First-principles data

Crystal & Symmetry & Case & Method & Remark & Result \\
\hline
pristine Si(001)(2×1) & - & band of the bend of OH bonded to Si (mixed with the Si-O stretch of OH bonded to Si; one mode per cell) at the reacting site after the step H2O(g) → OH* + H* (at the two atoms of one dimer (bare Si and bare Ge)), lateral cell size 2.4 nm² & DFT-PBEsol & the product may have lower forms & harmonic vibrational frequency 778 1/cm \\
wurtzite gallium nitride & - & nitrogen interstitial complexed with gallium-site boron, charge +3, Cs symmetry, local vibrational mode: the 9th highest of 13, mostly of atoms other than the defect's N and B, in a phonon gap & DFT-r2SCAN & its lab check passed, but had no case like this & harmonic frequency 449 1/cm; ν̃_harm (¹⁴N → ¹⁵N at the defect's N) 448 1/cm \\
Q³ α-cristobalite SiO2(101) surface (4.9 SiOH nm⁻²) & - & band of the C-O stretch of CO bonded to Ru (the lower in wavenumber of 2 such; one mode per cell) at the reacting site after the step O-H* + RuCpEt(CO)2 → O-Ru(C5H5)(CO)2* + C2H6, lateral cell size 1.6 nm² & DFT-PBEsol & such values missed their lab check in r2SCAN+rVV10; the product may have lower forms & harmonic vibrational frequency 1995 1/cm \\
clean Ru(0001) & - & band of the rock of CH3 bonded to N (mixed with the N-C stretch of CH2 bonded to N and Ru; the higher in wavenumber of 2 such; one mode per cell) at the reacting site after the step NMe2* → MeN=CH2* + H* (earlier: NMe2 is adsorbed alone), lateral cell size 1.0 nm² & rev-vdW-DF2 & such values missed their lab check in r2SCAN+rVV10; the product may have lower forms & harmonic vibrational frequency 1160 1/cm \\
amorphous Si3N4 with 4.3 NH2 and 4.3 NH per nm² & - & band of the Si-N stretch of NH2 bonded to Si (the lower in wavenumber of 2 such; 2 modes per cell) at the reacting site after the step N-H* + SiMe3(NMe2) → N-SiMe3* + HNMe2, 1.2 nm² cell & rev-vdW-DF2 & such values missed their lab check in r2SCAN+rVV10; one small patch, and a learned potential made the glass; the product may have lower forms & intensity-weighted harmonic frequency ΣI_iω_i/ΣI_i 783 1/cm \\
zircon-type ZrSiO4 & - & interstitial hydrogen atom complexed with an oxygen vacancy, charge +1, Cs symmetry, local vibrational mode: the 2nd highest of 2, a bend or wag of H across its bond to Si, in a phonon gap & HSE06 at r2SCAN's lattice & its lab check passed, but had no case like this; the H fills the vacancy & harmonic frequency 774 1/cm \\
4H-silicon carbide & - & carbon-site fluorine complexed with a carbon antisite on the silicon site, 4H polytype, charge +2, Cs symmetry, local vibrational mode: the highest of 3, mostly of atoms other than the defect's C and F, in a phonon gap & PBEsol at r2SCAN's lattice & its lab check passed, but had no case like this & harmonic frequency 706 1/cm \\
(SH + H)/Ge(100)-(2×1) with one pair on every dimer and all pairs oriented alike along the row & - & band of the bend of SH bonded to Ge (the lower in wavenumber of 2 such; one mode per cell) at the reacting site before the step S-H* + HfCl4 → S-HfCl3* + HCl, lateral cell size 1.3 nm² & rev-vdW-DF2 & - & harmonic vibrational frequency 671 1/cm \\
bare Rh(111) & - & band of the in-plane vibration of H bonded to three Rh (mixed with the up-and-down vibration of H bonded to three Rh; the higher in wavenumber of 2 such; one mode per cell) at the reacting site after the step SiH2Cl* → SiH2* + Cl* (earlier: SiH2Cl2 dissociates at its bond to Cl), 1.0 nm² cell & DFT-PBEsol & such values missed their lab check in r2SCAN+rVV10; the product may have lower forms & harmonic vibrational frequency 749 1/cm \\
hexagonal La2O3 & P-3m1 & Al on La's site next to Hf on La's site, charge -1, C1 symmetry, local vibrational mode: the 2nd highest of 4 found about its light atoms & PBEsol at r2SCAN's lattice & its lab check passed, but had no case like this & harmonic frequency 659 1/cm \\
amorphous InGaZnO4 with 6.9 OH per nm² & - & band of the Hf-O stretch of OH bonded to Ga and Hf (one mode per cell) at the reacting site after the step O-HfCl3* + H2O → O-HfCl2(OH)* + HCl (earlier: HfCl4 binds at O-H and loses Cl as HCl), 1.2 nm² cell & rev-vdW-DF2 & such values missed their lab check in r2SCAN+rVV10; one small patch, and a learned potential made the glass; other bonds also changed, which the equation doesn't show; the product may have lower forms & harmonic vibrational frequency 515 1/cm \\
clean Ir(111) & - & band of the umbrella of CH3 bonded to C (2 modes per cell) at the reacting site before the step ZnEt* → Zn* + Et* (earlier: ZnEt2 dissociates at its bond to Et), lateral cell size 1.0 nm² & rev-vdW-DF2 & such values missed their lab check in r2SCAN+rVV10 & intensity-weighted harmonic frequency ΣI_iω_i/ΣI_i 1355 1/cm \\
hydroxylated (-111) surface of monoclinic ZrO2 with 4.5 bridging OH groups per nm² & - & band of the Zr-O stretch of OH bonded to Zr (one mode per cell) at the reacting site after the step O-HfCl3* + H2O → O-HfCl2(OH)* + HCl (earlier: HfCl4 binds at O-H and loses Cl as HCl), lateral cell size 1.3 nm² & r2SCAN+rVV10 & such values missed their lab check in r2SCAN+rVV10; the product may have lower forms; less sure, as it couples to atoms that were held & harmonic vibrational frequency 522 1/cm; harmonic band position after H → D exchange 511 1/cm \\
hydroxylated m-HfO2(-111) (2.3 terminal OH and 2.3 μ-OH per nm²) & - & band of the antisymmetric Hf-O stretch of O bonded to three Hf and Mo (mixed with the antisymmetric Mo-F stretch of F bonded to Hf and Mo; the lower in wavenumber of 2 such; one mode per cell) at the reacting site after the step O-H* + MoF6 → O-MoF5* + HF, lateral cell size 1.3 nm² & r2SCAN+rVV10 & such values missed their lab check in r2SCAN+rVV10; other bonds also changed, which the equation doesn't show; the product may have lower forms; less sure, as it couples to atoms that were held & harmonic vibrational frequency 417 1/cm; harmonic band position after H → D exchange 416 1/cm \\
bromellite (beryllium oxide) & - & interstitial hydrogen atom complexed with an oxygen vacancy, charge -1, Cs symmetry, local vibrational mode: the 2nd highest of 3 & PBEsol at r2SCAN's lattice & - & harmonic frequency 1667 1/cm \\
zinc blende gallium arsenide & - & interstitial lithium atom complexed with gallium-site beryllium, charge 0, C3v symmetry, local vibrational mode: the highest of 4 & DFT-r2SCAN & may depend on the cell's size and k-points & harmonic frequency 572 1/cm; harmonic vibrational wavenumber after ⁷Li → ⁶Li substitution of the defect Li atom 575 1/cm \\